Calculated properties

When Al2Ga2NAs3 (No. 5) is calculated with DFT-r2SCAN (remark: doubtful: it includes the strain energy of another functional's geometry), the energy of mixing ΔE_mix (reference states: Ga4NAs3 and Al4NAs3, both in space group I-42m) is -2.301 meV atom⁻¹.